DFT results

Cu3ScY2 [P4/mmm] was studied in r2SCAN, where its states at the Fermi level equals 0.57 per eV per atom.

Within r2SCAN+U, RhNi2Mg2O6 [C2/m] is found to have a states at the Fermi level of 0.42 per eV per atom.